DFT results

| Compound | System | Method | Remark | (5+/3+) defect level above the top of the valence band [eV] | (5+/3+) defect level below the bottom of the conduction band [eV] |
|---|---|---|---|---|---|
| α-Ga2O3 | P in an interstitial position (P_{i}) | HSE06 | a lower state may be missing; an unsure finite-size correction; the host's gap may be too narrow; this method missed its lab check | 2.45 | 2.19 |